Computed values

| Formula | Case | Functional | Remark | NQCC C_Q for ¹⁷O [MHz] | ηQ |
|---|---|---|---|---|---|
| a-InGaZnO4 obtained at a quenching rate of 270 K ps⁻¹ | O atom (bonded to 1 In, 2 Ga and 1 Zn; 2.51 Å from the defect) at an O vacancy holding two H (charge +2; as one H on metal and a hydroxyl; the missing O was bonded to 1 In, 1 Ga and 2 Zn; nearest metals Ga at 1.8 Å, Zn at 2.1 Å, In at 2.3 Å, Zn at 2.5 Å and Zn at 3.3 Å) | r2SCAN meta-GGA | such values missed their lab check; a learned potential made the glass | 1.96 | 0.12 |